DFT results

## Fe$_6$Pd$_3$PtNi$_4$ (space group P1)
HSE06 results
remark: doubtful: it includes the strain energy of another functional's geometry
ΔE$_{mix}$ vs. C2/m Fe$_3$Pt$_2$Ni$_2$ and C2/m Fe$_3$Pd$_2$Ni$_2$: -10.91 meV per atom

## Fe$_3$PdPtNi$_2$ (space group P$\bar{1}$)
HSE06 results
remark: doubtful: it includes the strain energy of another functional's geometry
ΔE$_{mix}$ vs. C2/m Fe$_3$Pt$_2$Ni$_2$ and C2/m Fe$_3$Pd$_2$Ni$_2$: -2.81 meV per atom